{"compound": "surface reaction CH3OH* → CH3O* + H* over Ru(10-15) in the presence of 1.8 adsorbed acac groups per nm²", "system": "1.69 nm² cell, acac: acetylacetonate", "method": "harmonic transition-state theory on optB88-vdW//rev-vdW-DF2", "remark": "the same calculation in rev-vdW-DF2 missed its lab check on clean surfaces' barriers; the barrier may be too high, as the path starts above the reactants' lowest state; any barrier to entering the layer is left out", "log10 of the reactive sticking coefficient at 300 °C, neglecting site blocking by the layer": -0.2}